Computed values

Calculations on Nb on Zr's site in reidite (ZrSiO4) in I41/a with r2SCAN with HSE06 band edges yield a (-/0) charge transition level below the CBM of 0.80 eV.
Calculations on Y5Ge3 on AlGaN2(000-1) with DFT-r2SCAN yield an energy per unit interface area of 0.21 J/m2.
Calculations on I-42d ZnSnAs2(100) on F-43m InAs(100), fit 3 with r2SCAN+rVV10 with HSE06 band edges (remark: not checked against measurements) yield a valence band offset ΔEv (positive if lower in InAs) of 0.12 eV.
With DFT-r2SCAN, we obtain for Ti2RhIr5 in Amm2 a Rh-site field-gradient asymmetry parameter of 0.15.
Calculations on the tetragonal NbAs(001)/tetragonal TiAl(101) interface with r2SCAN+rVV10 (remark: the work of separation and contact potential missed their lab checks) yield an interface separation energy of 2.47 J/m2 and a work function of NbAs minus that of TiAl of 0.04 eV.
With DFT-r2SCAN, we obtain for Ir2Mg3Ca2 in C2/m a principal component of the electric field gradient at the iridium site of -14.7 ×10²¹ V/m² and an Ir-site field-gradient asymmetry parameter of 0.94.
Calculations on the ReO3(110)/Bi(0001) interface with r2SCAN+rVV10 yield a work of interfacial separation per unit area of 0.35 J/m2, an interfacial work of adhesion (bounded above by 2γ of the metal) of 0.35 J/m2, a Young contact angle θY of 82 deg and a separation between the metal and substrate slabs of 2.43 Å.
With r2SCAN+rVV10, we obtain for HgIrBr6 in C2/m an abs(CQ) for Ir of 233 MHz and a highest zero-field quadrupole resonance frequency of the Ir nuclei of 124 MHz.
Calculations on the 197Au Mössbauer spectrum of Sr3AuAl3Ge2 in P-62m with DFT-r2SCAN yield a nuclear quadrupole splitting of Au of -0.07 mm/s, a principal component of the electric field gradient at the gold site of -0.70 ×10²¹ V/m² and an Au-site field-gradient asymmetry parameter of 0.00.
With r2SCAN shifted to the HSE06 gap, we obtain for ErPN2 in P21/m (remark: 4f levels left out) a direct contribution to the absorption coefficient at 589 nm of 7.9 per μm.
Calculations on V on Bi's site in Bi4V2O11 in P-1 (site 2i at 0.26 0.09 0.35, in the growth that favours it most) with r2SCAN with HSE06 band edges (remark: further charges may be stable) yield a ΔHf (EF = E_VBM + Eg/2) of 0.37 eV.
Calculations on CuCaSb in P63/mmc with r2SCAN with spin–orbit coupling (remark: The undoped crystal's own electrons and holes change the coefficient by 10 μV/K or more up to 10¹⁹ per cm³ at 300 K, up to 10²⁰ at 600 K and up to 10²⁰ at 900 K, and the second set's often at heavier doping and lower temperature too. Those values, of which some even have their sign reversed, hang on the overlap, and on giving electrons and holes the same relaxation time. r2SCAN can close a real gap. HSE06 gives these bands a gap of 0.11 eV) yield an intrinsic a-axis thermopower at 900 K of 8 μV/K.